First-principles data

compound, symmetry, functional, bulk modulus [GPa]
BaPd2Ga, No. 59, SevenNet-l3i5 (machine-learned potential), 51
InBiSe2, No. 8, r2SCAN meta-GGA, 24
Sc2Mn2Ga2C, C2/m, DFT (PBEsol), 138
NiIn2, No. 225, SevenNet-l3i5 (machine-learned potential), 77
Cs2BiF6, No. 225, DFT (PBEsol), 12
Cd2HgTe3, No. 36, Stillinger-Weber (force field), 43
BaBi2F12, No. 2, SevenNet-l3i5+D3(BJ) (machine-learned potential), 18
RuRh4, C2/m, r2SCAN meta-GGA, 293
SnGeTeS3, No. 1, PET-MAD-S 1.6+D3(BJ) (machine-learned potential), 22
Ti4Rh4As3P, P-43m, HSE06 hybrid DFT, 184
LaPdAg2In4, No. 166, DFT (PBEsol), 77
CaPdP, Pmc21, DFT (PBEsol), 91
NbV2W9, No. 71, DFT (PBEsol), 291
ordered Mg0.2Zn0.8O, No. 71, DFT (PBEsol), 181
Hf2Nb3C2N3, No. 12, PET-OMAD-S (machine-learned potential), 262
LaYSi2O7, No. 5, DFT (PBEsol), 128